Compound; Case; Functional; Remark; Result
the reaction HN(CH3)2* → N(CH3)2* + H* on Si-terminated MnP-type RhSi(011) (axes b < a < c); -; rev-vdW-DF2; not checked against measurements; reaction energy (each species adsorbed separately) 0.21 eV
otherwise clean silicon (001)-2×1 surface with one phosphorus atom just beneath the site; reaction H* + H* → H2(g) (recombinative desorption) at neighbouring atoms of two dimers in one row (Si-H and Si-H), 2.36 nm² surface cell; rev-vdW-DF2//r2SCAN+rVV10; "not checked against measurements; a bare dimer is flat rather than buckled in some state"; "reaction energy (to the separated products) 1.75 eV; reaction energy (to the adsorbed products, before desorption) 2.25 eV"
non-crystalline HfO2 with 6.7 surface OH groups per square nanometer; "reaction O-H* + Hf(MeCp)2Me(OMe) → O-Hf(MeCp)2(OMe)* + CH4 (Hf(MeCp)2Me(OMe) = methoxo(methyl)bis(methylcyclopentadienyl)hafnium) at a full inhibitor layer of butanethiol (bound by BuSH + OH* → C4H9S* + H2O; 3.3 per nm²), 1.19 nm² supercell"; HSE06-D3(BJ)//r2SCAN+rVV10; "not checked against measurements; a surface atom is drawn up, over an unknown barrier; one patch of a glass that a learned potential made"; reaction energy (from the separated reactants to the adsorbed products) -0.67 eV
F transfer from adsorbed Al(N(CH3)2)2F to the Al-terminated Al3Ti(110) surface to leave adsorbed Al(N(CH3)2)2; -; RPBE//rev-vdW-DF2; this method puts whole depositions too far uphill; reaction energy (each species adsorbed separately) 0.37 eV
Ru (0001), bare; "reaction [C6H5N]H* + AlEt3 → [C6H5N]AlEt2* + C2H6 (AlEt3 = triethylaluminium) at a full inhibitor layer of aniline (bound by aniline → C6H6N* + ½ H2; 1.9 per nm²), 1.57 nm² supercell"; rev-vdW-DF2//r2SCAN+rVV10; not checked against measurements; "reaction energy (from the separated reactants to the adsorbed products) -1.71 eV; reaction energy (from the separated reactants to the separated products) -2.26 eV"
the reaction Mo((CH3)3CN)2(HN(CH3)2)(NH)* → Mo((CH3)3CN)2(NH)* + HN(CH3)2* on Mo/N-terminated β-Mo2N(001); -; r2SCAN+rVV10//rev-vdW-DF2; this method puts whole depositions too far uphill; reaction energy (each species adsorbed separately) -0.94 eV
H/Si(100)-(2×1) at one H per dimer atom; reaction Si-H* + HfI4 → Si-HfI3* + HI, 1.18 nm² supercell; r2SCAN+rVV10; not checked against measurements; "reaction energy (from the separated reactants to the adsorbed products) 0.94 eV; reaction energy (from the separated reactants to the separated products) 1.28 eV; desorption energy of the gaseous product 0.34 eV"
amorphous Si3N4 with 4.3 NH2 and 4.3 NH per 100 Å² of surface; "reaction Ru(dmbd)(CO)3 → RuC9H10O3(NH2)* (in which the surface's Si-N bond parts, with what it took from the surface in brackets; Ru(dmbd)(CO)3 = tricarbonyl(2,3-dimethylbutadiene)ruthenium), 1.16 nm² supercell"; r2SCAN+rVV10; "not checked against measurements; its edge-sharing tetrahedra may be unusually reactive; one patch of a glass that a learned potential made; the slab has a lower form"; reaction energy (from the separated reactants to the adsorbed products) -0.59 eV
CH3CH2OH* + O* → CH3CH2O* + OH* on W(110); -; optB88-vdW//rev-vdW-DF2; not checked against measurements; reaction energy (each species adsorbed separately) -0.23 eV
the reaction TaNI4* → TaNI3* + I* on N-terminated ε-TaN(10-11); -; RPBE//rev-vdW-DF2; this method puts whole depositions too far uphill; reaction energy (each species adsorbed separately) -1.16 eV
*Al(CH3)3F + *TaF4 → *Al(CH3)2F + *Ta(CH3)F4 on Al-terminated Al3Ta(110); -; r2SCAN+rVV10//rev-vdW-DF2; this method puts whole depositions too far uphill; reaction energy (each species adsorbed separately) -0.67 eV
the reaction SiFI3* → SiI3* + F* on Si-terminated tetragonal WSi2(112); -; RPBE//rev-vdW-DF2; not checked against measurements; reaction energy (each species adsorbed separately) -1.51 eV
hydroxylated monoclinic ZrO2(-111), with 4.5 bridging OH per nm²; "reaction hexyne → C6H10* (in which its C bonds to the surface's O; hexyne = 3-hexyne), 1.33 nm² cell"; r2SCAN+rVV10; not checked against measurements; reaction energy (from the separated reactants to the adsorbed products) -0.48 eV
porous organosilicate glass (SiCOH) with two methyl groups to three Si (modelled as Si27C18O45H54); reaction Si-O + H2 → Si-H + H-O of one molecule with one Si-O bond, at one 1.62 Å bond picked as typical, with the attacked Si bonded to 3 O and 1 C, and the leaving O to 2 Si at an angle of 139° to the bond; rev-vdW-DF2 on r2SCAN+rVV10 geometries; "the same calculation in r2SCAN+rVV10 missed its lab check on reaction energies; the glass is a bond-switching model"; reaction energy (from the free gas and the empty glass, negative if favourable) 1.25 eV
N(CH3)3_ad → CH3N(CH2)CH3_ad + H_ad on δ-Ni2Si (100) (Ni-terminated, axes b < a < c); -; RPBE//rev-vdW-DF2; not checked against measurements; reaction energy (each species adsorbed separately) 0.60 eV
the reaction cyclo[CCH2CH(O)CHCHCH]* + O* → cyclo[CCHCH(O)CHCHCH]* + OH* on Mo(110); -; rev-vdW-DF2; not checked against measurements; reaction energy (each species adsorbed separately) 0.84 eV